Simulation summary

## the gas-phase insertion Zn(CH3)2 + SiF2 → Zn(SiF2CH3)(CH3)
transition-state theory with Eckart tunneling on PW6B95-D3(BJ)//ωB97X-D3(BJ) results
remark: the same calculation in ωB97M-V missed its lab check on rates; may be far slower at low pressure
log10 of the rate constant in cm³ molecule⁻¹ s⁻¹ (100 °C, high-pressure limit): -13.9
log10 of the rate constant in cm³ molecule⁻¹ s⁻¹ (200 °C, high-pressure limit): -13.9
log10 of the rate constant in cm³ molecule⁻¹ s⁻¹ (300 °C, high-pressure limit): -13.9
log10 of the rate constant in cm³ molecule⁻¹ s⁻¹ (400 °C, high-pressure limit): -13.9